{"compound": "CuTe2I", "space_group": "P21/c", "method": "r2SCAN+rVV10", "m_e* [m₀]": 1.16}
{"compound": "LuOI", "space_group": "P4/nmm", "method": "r²SCAN", "m_e* [m₀]": 2.00}
{"compound": "BiCdO2I", "space_group": "I4mm", "method": "r²SCAN", "m_e* [m₀]": 0.31}
{"compound": "LiLaSiS4", "space_group": "Ama2", "method": "r2SCAN+rVV10", "m_e* [m₀]": 1.12}
{"compound": "NiAs-type MgTe", "space_group": "P63/mmc", "method": "r2SCAN+rVV10", "m_e* [m₀]": 0.30}
{"compound": "potassium telluride K2Te2", "space_group": "P-62m", "method": "r2SCAN+rVV10", "m_e* [m₀]": 0.25}
{"compound": "PbSn2GeS4", "space_group": "Pmc21", "method": "r²SCAN", "m_e* [m₀]": 0.42}
{"compound": "ZnTiN2", "space_group": "Pmc21", "method": "r²SCAN", "m_e* [m₀]": 1.28}
{"compound": "Cu2TeBr6", "space_group": "R-3", "method": "r2SCAN+rVV10", "m_e* [m₀]": 0.88}
{"compound": "rutile SnO2", "method": "r2SCAN+rVV10", "m_e* [m₀]": 0.22, "observed": "electron mass 0.3 m_e (density-of-states)"}
{"compound": "Ba2InSbO6", "space_group": "Fm-3m", "method": "r²SCAN", "m_e* [m₀]": 0.22}
{"compound": "Sb2SiO5", "space_group": "Cmc21", "method": "r²SCAN", "m_e* [m₀]": 0.52}
{"compound": "lithium manganese copper arsenide Li3MnCuAs2", "space_group": "Pnma", "method": "r²SCAN", "m_e* [m₀]": 0.85}
{"compound": "indium gallium sulfide InGaS3", "space_group": "Ama2", "method": "r²SCAN", "m_e* [m₀]": 0.38}
{"compound": "LiAl2SbSe2", "space_group": "I-4m2", "method": "r2SCAN+rVV10", "m_e* [m₀]": 0.26}
{"compound": "LiCaSb", "space_group": "Pnma", "method": "r2SCAN+rVV10", "m_e* [m₀]": 0.48}